Within r2SCAN+rVV10, Pb2ZrTiO6(110) [perovskite (100)]/CaS(100) is found to have a work of separation of 1.68 J/m², a shortest distance across of 2.46 Å and an interface dipole of -0.70 eV. the W(110)/CoSi(110) (FeSi type) interface was studied in r2SCAN+rVV10, where its work of separation equals 4.37 J/m², its work of adhesion (at most twice the metal's surface energy) equals 4.37 J/m², its contact angle equals 83 degrees and its spacing equals 1.79 Å. Within r2SCAN+rVV10, LaCu2(10-11)/FeAs2(010) (remark: this method failed a lab check: work of separation) is found to have a work of separation of 2.34 J/m². Within r2SCAN+rVV10, GdInO3(10-10)/BaAu2P4(011) is found to have a work of separation of 1.22 J/m², a shortest distance across of 1.63 Å and an interface dipole of -1.36 eV.